Calculated properties

PBE0-D3(BJ)//ωB97X-D3(BJ) gives the gas-phase reaction HfI4 + CH3CH2OH → Hf(CH3CH2O)I3 + HI (remark: the same calculation in ωB97M-V missed its lab check on transition metals' reaction enthalpies) a reaction enthalpy ΔHr (298 K) of -20.6 kJ mol⁻¹.